DFT results

Calculations on orthorhombic TiGe2(111) on top of cubic TaN(100) with r²SCAN+rVV10 yield an ideal work of separation of 1.92 J/m^2, a shortest film–substrate distance of 2.59 Å and a V_CPD of 1.50 eV. With r²SCAN+rVV10, we obtain for Fddd Sc2S3(001) on Fd-3m MgSc2S4(110) an ideal work of separation of 0.874 J/m^2, a shortest film–substrate distance of 2.48 Å and an interface dipole (ID) of 0.00874 eV. With r²SCAN+rVV10, we obtain for cubic TiPtGe(110) on top of cubic GeTe(110) an ideal work of separation of 2.08 J/m^2, a shortest film–substrate distance of 2.52 Å and an interface dipole (ID) of -0.376 eV. With r²SCAN+rVV10, we obtain for hexagonal NiSb(0001) on top of cubic V3Ge(100), fit 2 an ideal work of separation of 3.97 J/m^2, a shortest film–substrate distance of 2.33 Å and a V_CPD of 0.839 eV. Calculations on cubic PbS(110) on top of orthorhombic LaScO3(001) with r²SCAN+rVV10 yield an ideal work of separation of 1.02 J/m^2, a shortest film–substrate distance of 2.30 Å and an interface dipole (ID) of 0.0583 eV. Calculations on hexagonal MgB2(10-11) on top of orthorhombic Ca2SnO4(111) with r²SCAN+rVV10 (remark: this method failed a lab check: work of separation) yield an ideal work of separation of 1.88 J/m^2. Calculations on hexagonal Ru2B3(10-12) on top of cubic Al(100) with r²SCAN+rVV10 yield an ideal work of separation of 3.70 J/m^2, a shortest film–substrate distance of 2.14 Å and a V_CPD of 0.835 eV. Calculations on tetragonal InGaAs2(001) [zincblende (100)] on top of orthorhombic Cs2S(001) with r²SCAN+rVV10 yield an ideal work of separation of 0.614 J/m^2, a shortest film–substrate distance of 2.25 Å and an interface dipole (ID) of 2.15 eV. Calculations on hexagonal Ti(0001) on top of hexagonal AlN(10-10) with r²SCAN+rVV10 (remark: this method failed a lab check: work of separation) yield an ideal work of separation of 3.10 J/m^2. With r²SCAN+rVV10, we obtain for cubic TbZn(110) on top of cubic CoSi(110) an ideal work of separation of 3.02 J/m^2, a shortest film–substrate distance of 2.43 Å and a V_CPD of -1.45 eV. With r²SCAN+rVV10, we obtain for Cu(111) on V2C(111) (ζ-Fe2N structure) an ideal work of separation of 3.16 J/m^2, a work of adhesion Wad (at most 2γ_metal) of 3.16 J/m^2, a wetting angle θ of 45.0 ° and an interfacial spacing d of 1.47 Å. With r²SCAN+rVV10, we obtain for tetragonal TaRu(110) on top of tetragonal GeO2(101) (remark: this method failed a lab check: work of separation) an ideal work of separation of 3.84 J/m^2. With r²SCAN+rVV10, we obtain for CoAl(110) bonded to TaN-terminated Ta2N(11−21) an ideal work of separation of 3.99 J/m^2, a work of adhesion Wad (at most 2γ_metal) of 3.99 J/m^2, a wetting angle θ of 60.6 ° and an interfacial spacing d of 2.15 Å. With r²SCAN+rVV10, we obtain for cubic YNi2(111) on top of tetragonal CdZnTe2(100) [zincblende (110)] (remark: this method failed a lab check: work of separation) an ideal work of separation of 2.09 J/m^2. With r²SCAN+rVV10, we obtain for Immm Na2PtO2(011) on R-3c Al2O3(01-12) an ideal work of separation of 0.764 J/m^2, a shortest film–substrate distance of 1.87 Å and an interface dipole (ID) of -2.18 eV. With r²SCAN+rVV10, we obtain for orthorhombic SrCaSi(001) on top of tetragonal SnO2(100) an ideal work of separation of 2.40 J/m^2, a shortest film–substrate distance of 1.69 Å and an interface dipole (ID) of -3.28 eV. Calculations on cubic TiN(100) on top of cubic ZnS(110) with r²SCAN+rVV10 (remark: this method failed a lab check: work of separation) yield an ideal work of separation of 0.616 J/m^2. With r²SCAN+rVV10, we obtain for hexagonal C(0001) on top of tetragonal WSi2(101) an ideal work of separation of 0.397 J/m^2, a shortest film–substrate distance of 3.39 Å and a V_CPD of -1.00 eV. With r²SCAN+rVV10, we obtain for Cu(001) on TaN-ended Ta2N(10−11) (ε-Fe2N structure) an ideal work of separation of 2.63 J/m^2, a work of adhesion Wad (at most 2γ_metal) of 2.63 J/m^2, a wetting angle θ of 72.5 ° and an interfacial spacing d of 1.87 Å. With r²SCAN+rVV10, we obtain for tetragonal Sn(100) on top of orthorhombic TiSi(001), fit 2 an ideal work of separation of 1.62 J/m^2, a shortest film–substrate distance of 2.75 Å and a V_CPD of 0.187 eV. With r²SCAN+rVV10, we obtain for SiO2(001) (P4_12_12) on top of cubic LiZnN(100), fit 2 an ideal work of separation of 3.07 J/m^2, a shortest film–substrate distance of 1.70 Å and an interface dipole (ID) of 3.76 eV. With r²SCAN+rVV10, we obtain for cubic GaSb(110) on top of cubic BaSe(100) an ideal work of separation of 0.303 J/m^2, a shortest film–substrate distance of 2.51 Å and an interface dipole (ID) of 1.13 eV. With r²SCAN+rVV10, we obtain for rhombohedral Bi4Se3(0001) on top of orthorhombic BaBr2(001) (remark: this method failed a lab check: work of separation) an ideal work of separation of 0.253 J/m^2. With r²SCAN+rVV10, we obtain for Pnma Sb2Se3(101) on Ia-3 Mg3P2(110) an ideal work of separation of 0.576 J/m^2, a shortest film–substrate distance of 2.28 Å and an interface dipole (ID) of 0.653 eV.